clean (111) surface of palladium, Hf atom (bonded to 4 Cl, and to 3 Pd of the surface) of intact adsorbed HfCl4, 0.95 nm⁻² coverage
functional: PBEsol ΔSCF on r²SCAN+rVV10 geometries
remark: its lab check passed, but had no case like this; its calibration, in a metal, may not carry over; less sure for a transition metal in a compound
core-level Hf 4f7/2 binding energy (from the Fermi level, calibrated to one measured line): 15.47 eV

methyl-terminated OSG (SiCOH) with Me/Si = 1.0 (Si22C22O33H66 cell), reaction Si-O + CH3OH → Si-OCH3 + H-O of one molecule with one Si-O bond, scission of a representative 1.63 Å bond, with 3 O and 1 C around the attacked silicon and 2 Si subtending 130° at the leaving oxygen
functional: transition-state theory on r²SCAN+rVV10
remark: not checked against measurements; the glass is a bond-switching model; no tunnelling or back reaction
log10 of the prefactor in s⁻¹ (including the zero-point term, 900 °C): 12.5

gaseous Co(CO)2(NO)(py), name: dicarbonyl(nitrosyl)(pyridine)cobalt
functional: B2GP-PLYP-D3(BJ)//ωB97X-D3(BJ)
remark: not checked against measurements; an electronic state is unsure
vertical ionization energy: 7.66 eV

cubic ordered In0.25Al0.75As (space group P-43m), Na_Al, chemically ordered alloy
functional: DD-RSH-CAM
remark: not converged with the cell's size
transition level above valence band (0/-1): 0.60 eV
transition level below conduction band (0/-1): 1.66 eV
transition level above valence band (-1/-2): 0.91 eV
transition level below conduction band (-1/-2): 1.34 eV

bare β-Si3N4(0001), surface N atom (bonded to 2 Si, and to Zr of the adsorbate; 0.2 Å below the adsorbate-free surface's top heavy atom; one of 3 alike) beside intact adsorbed Zr(NEtMe)4, coverage 0.67 per nm²
functional: r²SCAN on r²SCAN+rVV10 geometries
remark: the surface is metastable, as it has a lower form; partly dissociated, with a bond stretched by over 18%
Bader charge of N (ground state): -2.16 e
Bader charge of N (with the core hole, counting its charge): -1.65 e
range of the initial-state N 1s shifts over the like atoms (highest less lowest): 0.25 eV

decomposition of surface-bound MoO2Cl2 to surface-bound MoO2Cl and Cl on Mo(321) with 5.4 coadsorbed Al atoms per nm², in-plane cell area 1.11 nm²
functional: optB88-vdW//rev-vdW-DF2
remark: the same calculation in rev-vdW-DF2 missed its lab check on clean surfaces' barriers; it may split as it lands
activation barrier from the adsorbed reactant: 0.53 eV

(110) face of bare tantalum, ordered monolayer of the alkyne C12H5F17 (R-C≡CH → RCC* + ½ H2, R = 1H,1H,2H,2H-perfluorodecyl), 3.72 molecules/nm², 2 per cell
functional: rev-vdW-DF2
number of gauche bonds in the tails: 1 per cell
mean number of bonds to the surface: 6 per molecule
mean bond length from the molecule's C to the surface's Ta: 2.23 Å

gaseous Sb(tBu)Cl2, name: (tert-butyl)dichloroantimony
functional: ωB97X-D3(BJ)
Hirshfeld charge on the Sb atom: 0.41 e
Hirshfeld charge on the tert-butyl ligand: -0.03 e
Hirshfeld charge on each Cl atom: -0.19 e

ZB gallium arsenide, (Te_As + V_Ga) complex, charge 0, spin 1, about C3v symmetry, nucleus: Ga with 4 As at 2.44 to 2.47 Å, 2.44 Å from the atom with the most spin, mean of 3 alike
functional: r²SCAN on HSE06 geometries
remark: the ground state is unsure; probably depends on the cell's size; the isotropic part lacks core polarization; in a test radical the isotropic part was over 25% off the all-electron value
isotropic ⁶⁹Ga hyperfine coupling a: -17.5 MHz
axial ⁶⁹Ga hyperfine coupling b (A∥ = a + 2b): 0.96 MHz

AlP (F-43m) with Be on 1.56% of the Al sites (3.8×10²⁰ cm⁻³), periodic array of neutral dopants, at the undoped r2SCAN lattice, no spin-orbit coupling
functional: HSE06 on r²SCAN geometries
remark: this method missed its lab check
calculated change in the band gap (undoped host with as many holes in jellium): 0.001 eV
optical effective mass (undoped host with as many holes in jellium): 0.600 m_e
unscreened plasma energy (undoped host with as many holes in jellium): 0.935 eV

amorphous indium-gallium oxide (1:2 In:Ga), O atom (bonded to 3 In; 3.84 Å from the defect) at an O vacancy (charge 0; the missing O was bonded to 2 In and 1 Ga; nearest metals Ga at 1.5 Å, In at 1.8 Å, In at 2.3 Å, Ga at 3.4 Å and Ga at 3.4 Å)
functional: HSE06 on r²SCAN geometries
remark: such values missed their lab check; a learned potential made the glass
quadrupole coupling C_Q of ¹⁷O: 5.96 MHz

interstitial H near the interface of pseudomorphic Al0.5Ga0.5N on GaN(0001), 2.7 Å into the GaN from interface 1, the Ga face, (0001), of GaN against Al0.5Ga0.5N, bonded to 1 N at charge +1, bonded to 3 Ga at charge -1
functional: TASK
remark: one site in one model; one charge is only metastable; the same calculation in HSE06 missed its lab check
transition level above valence band of GaN (+1/0): 3.39 eV

hexagonal tantalum diboride (space group P6/mmm), zinc diffusion via vacancies, replacing tantalum, with a tantalum-site vacancy as its partner
functional: PBEsol on r²SCAN geometries
remark: not checked against measurements
solute-vacancy binding energy (positive if they attract): 0.02 eV

reaction H2* + I* → HI* + H* on Al-terminated Al3Ta(110) precovered with 6.5 I per nm², in-plane cell area 1.4 nm²
functional: harmonic transition-state theory on optB88-vdW//rev-vdW-DF2
remark: the same calculation in rev-vdW-DF2 missed its lab check on clean surfaces' barriers; the surface itself rearranges; the layer rearranges into a lower form than its reference; the layer has a lower arrangement that the search missed; the layer rearranges into a higher form than its reference, and a lower one may exist; only an estimate, as no saddle converged
log10 of the backward rate constant in s⁻¹ (300 °C, per site at unit coverages): 2.2

zinc-blende BP (space group F-43m), interstitial C, neutral, 1e20 defects/cm³, 300 K, relaxation-time approximation
functional: PBEsol (partly with r²SCAN force constants) + T-matrix and Boltzmann transport
remark: the same calculation in r2SCAN missed its lab check; from a small supercell, whose images affect the defect strongly; the force constants are rough
phonon frequency (below which 50% of the heat is carried): 6.5 THz
phonon mean free path (below which 50% of the heat is carried): 67 nm

melt-quenched amorphous InGaZnO4 (quench rate 270 K/ps), O atom (bonded to 1 In, 2 Ga and 1 Zn; 2.93 Å from the defect) at interstitial H (charge +1; as a hydroxyl; nearest metals Ga at 2.4 Å, Zn at 2.5 Å, Ga at 3.2 Å, Ga at 3.3 Å and In at 3.4 Å)
functional: HSE06 on r²SCAN geometries
remark: such values missed their lab check; a learned potential made the glass
quadrupole coupling C_Q of ¹⁷O: -1.64 MHz